r²SCAN run on Sc-Rh-Zn compound ScRhZn4 (F-43m), ε = +2.4% along [001], all other strain components zero (remark: doubtful) finished: average ε∞ = 28.41, orientationally averaged refractive index in the long-wavelength limit = 5.330
GGA-PBEsol run on wurtzite GaP (P63mc), -0.75% biaxial strain in the (10-10) plane (remark: doubtful) finished: average ε∞ = 10.34, orientationally averaged refractive index in the long-wavelength limit = 3.215; vs experiment: unstrained GaP (F-43m): refractive index = 3.3 (at 1-2 THz); unstrained GaP (cubic, F-43m): electronic permittivity = 9.11
GGA-PBEsol run on KSbTe2 (R-3m) (remark: doubtful) finished: average ε∞ = 13.46, κl,avg (300 K) = 1.788 W m-1 K-1, κ_lat ⊥ c at room temperature = 2.000 W m-1 K-1, c-axis lattice thermal conductivity at room temperature = 1.365 W m-1 K-1, Tr(κL)/3 at room temperature with zero isotopic mass variance = 1.804 W m-1 K-1, orientationally averaged refractive index in the long-wavelength limit = 3.669
r²SCAN run on LiIBr2 (P63/mmc), +2% uniaxial strain along [1-100] (remark: doubtful) finished: average ε∞ = 4.386, orientationally averaged refractive index in the long-wavelength limit = 2.094